According to r²SCAN, Sc4As3Se (space group Cmmm) has a distance between the nearest scandium and arsenic atoms of 2.69 Å and a distance between the nearest scandium and selenium atoms of 2.77 Å.
According to HSE06, a Cu vacancy in Al2Cu2SeS3 (space group C2) has a (0/1-) acceptor level above the valence band of 0.16 eV and a (0/1-) acceptor level below the conduction band of 2.69 eV.
According to r2SCAN+rVV10, the (10-1) surface of AgOCN (space group P21/m) (O termination above C) has a perpendicular relaxation of the outermost oxygen atoms away from the slab's central plane of 0.04 Å.
According to HSE06, Ba vacancy in Ba2CaAl2P4 (space group C2/m) (remark: further charges may be stable) has a (0/2-) transition level above the valence band of 0.24 eV and a (0/2-) transition level below the conduction band of 0.77 eV.
At the r²SCAN level, the (110) surface of CaMoO4 (space group C2/m) (ending in O over O and Ca, from the bulk band edges) shows an electron affinity χ of 2.64 eV.
At the HSE06 level, Sn on Hf's site next to interstitial Cu in monoclinic HfO2 (space group P21/c) (remark: some electrons of Sn_Hf–Cu_i(-3) may be the host's own; the host may rearrange around Sn_Hf–Cu_i(-3)) shows a complex binding energy for E_F at the CBM (positive means attraction) of 0.19 eV.
At the HSE06 level, Ti on Cd's site in wurtzite CdSe (space group P63mc) shows a 0–0 transition energy for electron capture starting from charge state +2 of 1.18 eV, a reorganisation energy λ for electron capture by a centre of charge +2 of 0.40 eV, an average phonon energy ⟨ħω⟩ for electron trapping at a defect of charge +2 of 25 meV, a Huang–Rhys factor (lower bound) for electron capture in the +2 charge state of 15.8, a classical electron capture barrier ΔE_b (initial charge +2) of 0.38 eV and a luminescence band maximum for radiative capture of an electron by the defect with charge +2 of 0.78 eV.
According to r2SCAN with HSE06 band edges, interstitial H in Cu2TiTe3 (space group C2/m) (in the growth that favours it most) has a midgap formation energy of 1.63 eV.